Calculated properties

Al5Ni2Ti (100) (#139) (7.8 Å thick) was studied in hybrid DFT (HSE06), where its density of states within about 0.2 eV of the Fermi level equals 0.364 states/eV per atom. AsF6K (010) (#12) (3.8 Å thick) was studied in PET-MAD-S 1.6 (machine-learned potential), where its surface energy equals 0.1 J/m². Within PET-MAD-S 1.6 (machine-learned potential), Ga5IrSc3 (#189) is found to have an elastic constant C44 of 76.46 GPa, a Poisson's ratio (Hill average) of 0.225, a longitudinal speed of sound in a polycrystal of 5.059 km/s, a transverse speed of sound in a polycrystal of 3.013 km/s and an elastic Debye temperature of 384.2 K. Within hybrid DFT (HSE06), Cd2Hg2MgTe5 (#44) is found to have a calculated band gap of 1.1 eV. Neutral Y_Ca (next to 3 Ca, 12 Ni and 1 Y) in Ca3Ni8Y (#8) (periodic cell with 36 atoms) was studied in hybrid DFT (HSE06), where its density of states within about 0.4 eV of the Fermi level equals 0.532 states/eV per atom. Within MVS, Pt2W (001) (#63) (4.5 Å thick) is found to have a density of states within about 0.2 eV of the Fermi level of 0.728 states/eV per atom. Within DFT-PBEsol, AuMgSr2 (#123) is found to have a volume of 31 Å³ per atom. Within DFT (r2SCAN), Mg2Pd3AuZn10 (Cm) is found to have an energy of formation of -0.3 eV per atom. Within r²SCAN+SOC, neutral Va_Ga (5-fold site) in Al4Ba2Ga3Mg (#115) (30-atom host supercell, chemical potentials taken from the elemental phases) (remark: doubtful: it includes the strain energy of another functional's geometry) is found to have a defect formation energy of 2.1 eV. B2Pt3 (10-10) (#167) (6.8 Å thick) was studied in DFT-PBEsol, where its work function equals 5.4 eV. Within DFT-PBEsol, S_Se (6-fold site) in BaMnSe3Zn (#63) (substituted fraction x = 1/18) (remark: not the ground state) is found to have a net spin moment of the cell of 30 μB and a largest spin moment on one atom of 4.425 μB. The (100) surface of Ag2CuSn (Pmmn) (9.2 Å film) was studied in DFT (r2SCAN), where its surface energy equals 0.7 J/m². Within DFT-PBEsol, AlFeNi4 (#12) is found to have an energy of formation of -0.2 eV per atom. Within PET-MAD-S 1.6 (machine-learned potential), CMoN2Nb3 (#71) is found to have a volume of 12 Å³ per atom. CuFePd3 (#63) was studied in HISS, where its calculated band gap equals 0.0 eV. Neutral Va_Ni in Mo3Ni (#223) (periodic cell with 32 atoms) was studied in DFT (r2SCAN), where its mean outward shift of the defect site's first shell of neighbours equals -0.018 Å and its largest shift of a host atom equals 0.018 Å.